DFT results

With WC, we obtain for a (100) film of VO2 (about 11 Å thick, with S for the outermost O) a magnetic moment of 0.33 μB/atom. Calculations on a slab model of the (100) surface of TaMo (thickness ~10 Å, W replacing the outermost Ta atoms) with vdW-DF-cx (remark: doubtful) yield a magnetic moment of 0.14 μB/atom. Calculations on the (001) surface of Fe4Co (space group I4/mmm) (21.4 Å film) with AM05 yield a magnetic moment of 2.44 μB/atom. Calculations on the (110) L10 MnGa surface (9.4 Å slab) with DFT-LDA yield a magnetic moment of 1.18 μB/atom. With DFT (PBE), we obtain for the (110) orthorhombic CoPt2Ni surface (space group Pmmm, orthorhombic) (6.5 Å slab) a magnetic moment of 0.93 μB/atom. With DFT (PBEsol), we obtain for the (110) orthorhombic Fe2CoCu surface (space group Pmmm, orthorhombic) (8.3 Å slab) a magnetic moment of 1.76 μB/atom. With DFT (PBE), we obtain for MnZnCoGaN (space group Pmmm) a magnetic moment of 0.48 μB/atom. Calculations on the (110) tetragonal VNbO4 surface (space group I4_1md, tetragonal) (4.7 Å slab) with r2SCAN meta-GGA yield a magnetic moment of 0.33 μB/atom. With DFT (PBEsol), we obtain for FeIn2S4 (space group Fd-3m) a magnetic moment of 0.57 μB/atom. With vdW-DF-C09, we obtain for NiFe (space group C2/m) a magnetic moment of 1.58 μB/atom. Experimentally, Fe0.5Ni0.5 (alloy, Fm-3m) has a saturation moment per atom of 1.56 μB (single crystal, 300 K, disordered, volume magnetization). With vdW-DF-cx, we obtain for the (001) monoclinic CoPtNi surface (space group P2/m, monoclinic) (6.4 Å slab) a magnetic moment of 1.03 μB/atom. Calculations on the (010) orthorhombic MnFe2Co2 surface (space group Imm2, orthorhombic) (3.5 Å slab) with DFT-LDA yield a magnetic moment of 2.44 μB/atom. Calculations on dhcp Co (space group P63/mmc) with DFT (PBEsol) yield a magnetic moment of 1.62 μB/atom. In experiments on Co (phase not stated), the saturation moment per atom is 1.72 μB (saturation moment). With r2SCAN meta-GGA, we obtain for the (110) tetragonal Fe4Ni surface (space group I4/m, tetragonal) (13.3 Å slab) a magnetic moment of 2.43 μB/atom. Calculations on rhombohedral Cs2NaCoF6 (space group R-3m, rhombohedral) with DFT (PBEsol) yield a magnetic moment of 0.40 μB/atom. With HSE06 hybrid DFT, we obtain for monoclinic ordered FePS1.5Se1.5 (space group Cm, monoclinic) a magnetic moment of 0.80 μB/atom.